Calculated properties

dissociation of adsorbed BH2 into adsorbed BH and H on Rh(100)
functional: rev-vdW-DF2
remark: not checked against measurements
reaction energy at infinite separation of the adsorbed species: -0.21 eV

Ge(001)-(2×1) with no spectator adsorbates around the reaction site, reaction NH2* → NH* + H* (decomposition of an adsorbed fragment; the group's H moves to a surface Ge atom that is two bonds from its site, and its N atom bonds to a surface Ge atom that is bonded to its site) at neighbouring atoms of two dimers in one row (Ge-NH2 and Ge-H), periodic surface cell, 2.56 nm²
functional: HSE06-D3(BJ)//r²SCAN+rVV10
remark: not checked against measurements; a state with two lone dangling bonds may have a lower, spin-polarized form; its electronic state is in doubt
reaction energy, E(products) − E(reactants): 0.96 eV

H atom transfer from adsorbed CH3C(CH3)N to the Al-terminated NiAl(100) surface, leaving CH3C(CH2)N*
functional: RPBE//rev-vdW-DF2
remark: not checked against measurements
reaction energy at infinite separation of the adsorbed species: -0.14 eV